Calculated properties

a-InGaO (In:Ga = 3:1), O atom (bonded to 2 In and 1 Ga; 2.74 Å from the defect) at an O vacancy (charge +2; the missing O was bonded to 2 In and 1 Ga; nearest metals In at 2.3 Å, Ga at 2.3 Å, In at 2.4 Å, Ga at 3.2 Å and In at 3.4 Å) / r2SCAN (remark: not checked against measurements; a learned potential made the glass; includes a lasting rearrangement of the glass; without the cell's charged background, about 0.2 eV higher per unit of positive charge; with the core hole its sign may differ) / O 1s XPS binding energy shift (initial-state approximation) referenced to the mean of all O sites in the defect-free film -0.07 eV / O 1s binding energy shift without final-state effects, relative to the same atom in the absence of the defect 0.11 eV
amorphous In-Ga-Zn-O (In:Ga:Zn = 4:1:1), O atom (bonded to 3 In; 3.45 Å from the defect) at interstitial H (charge -1; as H on metal; nearest metals Zn at 1.6 Å, In at 1.9 Å, Ga at 2.8 Å, In at 2.9 Å and Ga at 3.0 Å) / r2SCAN (remark: not checked against measurements; a learned potential made the glass; usually not the lowest form at this charge; includes a lasting rearrangement of the glass; without the cell's charged background, about 0.2 eV higher per unit of positive charge; with the core hole its sign may differ) / O 1s XPS binding energy shift (initial-state approximation) referenced to the mean of all O sites in the defect-free film -0.74 eV / O 1s binding energy shift without final-state effects, relative to the same atom in the absence of the defect 0.07 eV
a-GaZnO (Ga:Zn = 5:1), O atom (bonded to 3 Ga; 2.82 Å from the defect) at an O vacancy holding one H (charge +1; as H on metal; the missing O was bonded to 3 Ga; nearest metals Ga at 1.7 Å, Ga at 1.8 Å, Ga at 2.6 Å, Ga at 3.3 Å and Ga at 3.4 Å) / r2SCAN (remark: not checked against measurements; a learned potential made the glass; includes a lasting rearrangement of the glass; without the cell's charged background, about 0.2 eV higher per unit of positive charge; with the core hole its sign may differ) / O 1s XPS binding energy shift (initial-state approximation) referenced to the mean of all O sites in the defect-free film 0.98 eV / O 1s binding energy shift without final-state effects, relative to the same atom in the absence of the defect 0.14 eV
a-GaZnO (Ga:Zn = 1:5), O atom (bonded to 1 Ga and 2 Zn; 3.77 Å from the defect) at interstitial H (charge -1; as a hydroxyl; nearest metals Zn at 2.2 Å, Zn at 2.4 Å, Zn at 2.4 Å, Zn at 2.4 Å and Zn at 2.8 Å) / r2SCAN (remark: not checked against measurements; a learned potential made the glass; it may ionize in a larger cell; metals trap two of the electrons, and in HSE06 such forms are almost never as stable as charge +1; includes a lasting rearrangement of the glass; without the cell's charged background, about 0.2 eV higher per unit of positive charge; with the core hole its sign may differ) / O 1s XPS binding energy shift (initial-state approximation) referenced to the mean of all O sites in the defect-free film -0.18 eV / O 1s binding energy shift without final-state effects, relative to the same atom in the absence of the defect 0.04 eV
amorphous In-Ga-Zn-O (In:Ga:Zn = 1:4:1), O atom (bonded to 1 In and 2 Ga; 1.72 Å from the defect) at interstitial H (charge +1; as a hydroxyl; nearest metals Ga at 2.3 Å, Zn at 2.3 Å, Ga at 2.4 Å, Ga at 2.5 Å and In at 2.8 Å) / r2SCAN (remark: not checked against measurements; a learned potential made the glass; without the cell's charged background, about 0.2 eV higher per unit of positive charge; with the core hole its sign may differ) / O 1s XPS binding energy shift (initial-state approximation) referenced to the mean of all O sites in the defect-free film 0.23 eV / O 1s binding energy shift without final-state effects, relative to the same atom in the absence of the defect 0.43 eV
amorphous In-Ga-Zn-O (In:Ga:Zn = 1:2:1), O atom (bonded to 2 Ga and 1 Zn; 2.42 Å from the defect) at interstitial H (charge -1; as a hydroxyl; nearest metals Zn at 2.3 Å, Zn at 2.4 Å, Ga at 2.6 Å, Zn at 2.8 Å and Ga at 3.1 Å) / r2SCAN (remark: not checked against measurements; a learned potential made the glass; metals trap two of the electrons, and in HSE06 such forms are almost never as stable as charge +1; without the cell's charged background, about 0.2 eV higher per unit of positive charge; with the core hole its sign may differ) / O 1s XPS binding energy shift (initial-state approximation) referenced to the mean of all O sites in the defect-free film -0.25 eV / O 1s binding energy shift without final-state effects, relative to the same atom in the absence of the defect -0.31 eV
a-InZnO (In:Zn = 1:3), O atom (bonded to 4 Zn; 3.72 Å from the defect) at interstitial H (charge +1; as a hydroxyl; nearest metals Zn at 2.3 Å, Zn at 2.4 Å, Zn at 2.5 Å, Zn at 2.8 Å and In at 3.3 Å) / r2SCAN (remark: not checked against measurements; a learned potential made the glass; includes a lasting rearrangement of the glass; without the cell's charged background, about 0.2 eV higher per unit of positive charge; with the core hole its sign may differ) / O 1s XPS binding energy shift (initial-state approximation) referenced to the mean of all O sites in the defect-free film 0.08 eV / O 1s binding energy shift without final-state effects, relative to the same atom in the absence of the defect 0.07 eV
a-InGaO (In:Ga = 1:1), O atom (bonded to 3 In and 1 Ga; 3.51 Å from the defect) at an O vacancy holding two H (charge +2; as one H on metal and a hydroxyl; the missing O was bonded to 3 Ga; nearest metals Ga at 1.9 Å, Ga at 2.0 Å, Ga at 2.4 Å, In at 3.3 Å and Ga at 3.3 Å) / r2SCAN (remark: not checked against measurements; a learned potential made the glass; without the cell's charged background, about 0.2 eV higher per unit of positive charge; with the core hole its sign may differ) / O 1s XPS binding energy shift (initial-state approximation) referenced to the mean of all O sites in the defect-free film 0.04 eV / O 1s binding energy shift without final-state effects, relative to the same atom in the absence of the defect 0.13 eV
amorphous In-Zn oxide (In:Zn = 5:1), O atom (bonded to 3 In; 2.82 Å from the defect) at interstitial H (charge -1; as H on metal; nearest metals In at 1.8 Å, In at 1.9 Å, Zn at 2.2 Å, Zn at 3.5 Å and In at 3.5 Å) / r2SCAN (remark: not checked against measurements; a learned potential made the glass; usually not the lowest form at this charge; without the cell's charged background, about 0.2 eV higher per unit of positive charge; with the core hole its sign may differ) / O 1s XPS binding energy shift (initial-state approximation) referenced to the mean of all O sites in the defect-free film -0.78 eV / O 1s binding energy shift without final-state effects, relative to the same atom in the absence of the defect -0.33 eV
a-InZnO (In:Zn = 1:5), O atom (bonded to 1 In and 3 Zn; to 1 In and 2 Zn without the defect; 3.02 Å from the defect) at interstitial H (charge -1; as a hydroxyl; nearest metals Zn at 2.5 Å, Zn at 2.6 Å, Zn at 2.6 Å, Zn at 2.7 Å and In at 2.7 Å) / r2SCAN (remark: not checked against measurements; a learned potential made the glass; it may ionize in a larger cell; metals trap two of the electrons, and in HSE06 such forms are almost never as stable as charge +1; includes a lasting rearrangement of the glass; without the cell's charged background, about 0.2 eV higher per unit of positive charge; with the core hole its sign may differ) / O 1s XPS binding energy shift (initial-state approximation) referenced to the mean of all O sites in the defect-free film -0.30 eV / O 1s binding energy shift without final-state effects, relative to the same atom in the absence of the defect 0.11 eV
amorphous Ga-Zn oxide (Ga:Zn = 1:2), O atom (neighbours Zn at 1.95 Å (which has 3 O), Zn at 1.96 Å (4 O), Zn at 1.98 Å (5 O), Zn at 1.99 Å (4 O); 2.65 Å from the defect) at an O vacancy (charge 0; the missing O was bonded to 1 Ga and 3 Zn; nearest metals Zn at 1.4 Å, Ga at 1.7 Å, Zn at 1.9 Å, Zn at 2.4 Å and Zn at 3.4 Å) / r2SCAN (remark: not checked against measurements; a learned potential made the glass; with the core hole its sign may differ) / O 1s XPS binding energy shift (initial-state approximation) referenced to the mean of all O sites in the defect-free film -0.32 eV / O 1s binding energy shift without final-state effects, relative to the same atom in the absence of the defect 0.38 eV
glassy In2O3, O atom (bonded to 4 In; 2.55 Å from the defect) at two interstitial H from a split H2 (charge 0; as one H on metal and a hydroxyl; the metals nearest to either H are In at 1.9 Å, In at 2.1 Å, In at 2.6 Å, In at 2.6 Å and In at 3.1 Å) / r2SCAN (remark: not checked against measurements; a learned potential made the glass; includes a lasting rearrangement of the glass; with the core hole its sign may differ) / O 1s XPS binding energy shift (initial-state approximation) referenced to the mean of all O sites in the defect-free film -0.33 eV / O 1s binding energy shift without final-state effects, relative to the same atom in the absence of the defect -0.21 eV
amorphous In-Ga-Zn-O (In:Ga:Zn = 2:3:1), O atom (bonded to 1 In, 1 Ga and 2 Zn; 2.96 Å from the defect) at an O vacancy holding one H (charge +1; as H on metal; the missing O was bonded to 2 Ga and 1 Zn; nearest metals Ga at 1.7 Å, Ga at 1.7 Å, Zn at 2.6 Å, Ga at 3.5 Å and Zn at 3.5 Å) / r2SCAN (remark: not checked against measurements; a learned potential made the glass; includes a lasting rearrangement of the glass; without the cell's charged background, about 0.2 eV higher per unit of positive charge; with the core hole its sign may differ) / O 1s XPS binding energy shift (initial-state approximation) referenced to the mean of all O sites in the defect-free film 0.96 eV / O 1s binding energy shift without final-state effects, relative to the same atom in the absence of the defect 0.45 eV
amorphous In-Ga-Zn-O (In:Ga:Zn = 10:1:1), O atom (bonded to 3 In and 1 Zn; 3.08 Å from the defect) at an O vacancy (charge +2; the missing O was bonded to 3 In and 1 Zn; nearest metals In at 2.0 Å, Zn at 2.2 Å, In at 2.2 Å, In at 2.9 Å and Zn at 3.1 Å) / r2SCAN (remark: not checked against measurements; a learned potential made the glass; includes a lasting rearrangement of the glass; without the cell's charged background, about 0.2 eV higher per unit of positive charge; with the core hole its sign may differ) / O 1s XPS binding energy shift (initial-state approximation) referenced to the mean of all O sites in the defect-free film 0.59 eV / O 1s binding energy shift without final-state effects, relative to the same atom in the absence of the defect 0.28 eV
low-density a-InGaZnO4 (ρ = 5.53 g/cm³), O atom (bonded to 1 In and 3 Zn; 3.91 Å from the defect) at an O vacancy holding one H (charge -1; as H on metal; the missing O was bonded to 1 Ga and 2 Zn; nearest metals Zn at 1.2 Å, Zn at 1.8 Å, Ga at 1.9 Å, Zn at 3.3 Å and Ga at 3.8 Å) / r2SCAN (remark: not checked against measurements; a learned potential made the glass; it may ionize in a larger cell; metals trap two of the electrons, and in HSE06 such forms are almost never as stable as charge +1; without the cell's charged background, about 0.2 eV higher per unit of positive charge; with the core hole its sign may differ) / O 1s XPS binding energy shift (initial-state approximation) referenced to the mean of all O sites in the defect-free film -0.14 eV / O 1s binding energy shift without final-state effects, relative to the same atom in the absence of the defect -0.14 eV
a-InGaO (In:Ga = 2:1), O atom (bonded to 1 In and 2 Ga; 3.43 Å from the defect) at an O vacancy holding one H (charge +1; as H on metal; the missing O was bonded to 1 In and 2 Ga; nearest metals In at 1.6 Å, Ga at 1.9 Å, Ga at 3.2 Å, In at 3.2 Å and Ga at 3.3 Å) / r2SCAN (remark: not checked against measurements; a learned potential made the glass; includes a lasting rearrangement of the glass; without the cell's charged background, about 0.2 eV higher per unit of positive charge; with the core hole its sign may differ) / O 1s XPS binding energy shift (initial-state approximation) referenced to the mean of all O sites in the defect-free film -0.46 eV / O 1s binding energy shift without final-state effects, relative to the same atom in the absence of the defect 0.05 eV